Simulation summary

TS3 for Sn-O bond rupture in the SnO model cluster Sn(OH)-OSnOH by H2O2 in water, with the O-O bond of H2O2 unbroken (3 further explicit waters, etchant at 1 mol/L, a path on which the metal first binds the new group; at this point: Sn-O breaks and H transfer) was studied in B3LYP-D4/C-PCM, where its Sn-O distance (bond to the leaving group) equals 3.161 Å and its magnitude of the imaginary frequency equals 43 cm-1.

Within ωB97X-D3(BJ), the isolated-molecule (gas-phase) reaction Al(CH3CH(CH3)O)(CH3)2 + CH3CH2OH → Al(CH3CH(CH3)O)(CH3CH2O)(CH3) + CH4 is found to have a Al-O distance (new bond in the first product) of 1.69 Å, a Al-O Mayer bond order (new bond in the first product) of 1.16, a Hirshfeld charge on the Al in the first product of 0.64 e, a H-C distance (new bond in the second product) of 1.10 Å and a H-C Mayer bond order (new bond in the second product) of 1.00.

Within HSE06 on r2SCAN geometries, amorphous Y2Si2O7 with one added Rh atom (charge -1, Fermi level at mid-gap, mean over cells' lowest sites) (remark: not checked against measurements; a learned potential made the glass) is found to have a solution energy (against a free Rh atom) of -1.03 eV.

Ce substituting for Si in beta-silicon nitride was studied in DD-RSH-CAM (remark: this charge state isn't settled), where its displacement of the Ce atom from the lattice site (charge -1) equals 2.19 Å.

V_O + F near the interface of a-La2O3 on a-SiO2 (0.3 Å into the amorphous SiO2 from interface 1) was studied in HSE06 (remark: one site in one model; not checked against measurements), where its binding energy (positive if bound) relative to a free F atom (charge +1 before and after) equals 6.98 eV, its binding energy (positive if bound) relative to a free F atom (charge 0 before and after) equals 4.58 eV, its binding energy (positive if bound) relative to a free F atom (Fermi level at the VBM of amorphous La2O3) equals 4.21 eV and its binding energy (positive if bound) relative to a free F atom (Fermi level at mid-gap of amorphous La2O3) equals 6.57 eV.

Within r2SCAN on r2SCAN+rVV10 geometries, the reaction Si-N + HCl → Si-Cl + H-N of one molecule with one Si-N bond in Hf2Si2O5N2 with an amorphous structure (at the bond with the lowest transition state found) (remark: barely checked against measurements; a learned potential made the glass; probably about 0.2 eV too low, to judge by coupled cluster on molecules; the search is unsure in glasses with a metal; the molecule may have easier ways to react; the attacked bond doesn't fully break; includes the molecule's move from another atom, where it may react more easily) is found to have an activation barrier (from the molecule's lowest state beside the bond) of 0.55 eV.

Within r2SCAN, a Ga atom (bonded to 4 O; 3.80 Å from the defect) at an O vacancy holding two H (charge 0; as two H on metals; the missing O was bonded to 2 Ga and 1 Zn; nearest metals Ga at 1.8 Å, Ga at 1.9 Å, Zn at 2.4 Å, Zn at 2.6 Å and Ga at 3.4 Å) in amorphous Ga-Zn-O with Ga:Zn = 1:1 (remark: not checked against measurements; a learned potential made the glass; includes a lasting rearrangement of the glass; with the core hole its sign may differ) is found to have an initial-state Ga 1s binding-energy shift (relative to its element's mean in the defect-free film) of -0.07 eV and an initial-state Ga 1s binding-energy shift (relative to the same atom without the defect) of -0.03 eV.

The band of the symmetric C-H stretch of CH3 bonded to Si (3 modes per cell) at the reacting site before the step O-SiMe3* + ZnEt2 → O-ZnEt* + SiMe3Et (earlier: SiMe3(NMe2) binds at O-H and loses NMe2 as HNMe2) on hydroxylated alpha-Al2O3 (0001) carrying 15.3 × 10¹⁴ bridging OH/cm² (1.4 nm² cell) was studied in r2SCAN+rVV10 (remark: not checked against measurements), where its infrared intensity (per cell, field normal to the surface) equals 2.7 km/mol.